Computed values

crystal  symmetry  system  theory  remark  ΔE_sub [eV]
Au3CuNi2Sn2  Amm2, orthorhombic  cobalt at the copper position (Co_Cu), 1 out of 4  MACE-MPA-0 (machine-learned potential)  doubtful: it relaxed to a cell whose proportions differ from the given one's by over 8%  0.6
hcp Hf  P63/mmc  Zr substituting for Hf, 1 in 36  SCAN  doubtful: it includes the strain energy of another functional's geometry  0.0